Within DFT-HSE06, the Hf-Nb-Cr compound HfNbCr4 [F-43m] (-1.5% biaxial strain in the (110) plane) is found to have a calculated VBM–CBM gap of 0.00 eV.
Within WC, Sc4PSe3 [Pm-3m] (+1% biaxial strain in the (111) plane) is found to have a calculated VBM–CBM gap of 0.00 eV.
ZrSn2S4Se2 [P3m1] (+3% uniaxial strain along [11-20], other dimensions held) was studied in DD-RSH-CAM, where its calculated VBM–CBM gap equals 1.53 eV.
Within DFT-HSE06, Ca3Cd2Cu2As4 [P-3m1] (on the lattice of Ca3Mg2Cu2As4) is found to have a calculated VBM–CBM gap of 0.95 eV.
ordered In0.6Al0.4As0.6P0.4 [R3m] was studied in DFT-HSE06, where its calculated VBM–CBM gap equals 1.30 eV.
Within DFT-HSE06, GaAl5Sb5As [Cm] is found to have a calculated VBM–CBM gap of 1.50 eV.
Within mBJ, the strontium tantalum nitride Sr3TaN3 [Cmcm] (on the lattice of Ca3TaN3) is found to have a calculated VBM–CBM gap of 1.40 eV.
Within DFT-r2SCAN, the Pt-Ni compound PtNi5 [P-6m2] is found to have a calculated VBM–CBM gap of 0.00 eV.
Within DFT (LDA), the Ba-In compound BaIn2 [Imma] (-1.5% biaxial strain in the (001) plane) is found to have a calculated VBM–CBM gap of 0.00 eV.
ordered MgS0.6Se0.4 [Cm] (-1.2% biaxial strain in the (001) plane) was studied in DD-PBE0, where its calculated VBM–CBM gap equals 4.53 eV.
Within DFT-r2SCAN, CdHg4S3Te2 [Cm] is found to have a calculated VBM–CBM gap of 0.00 eV.
Within r2SCAN+SOC, the lutetium tungsten fluoride LuWF6 [Fm-3m] is found to have a calculated VBM–CBM gap of 0.00 eV.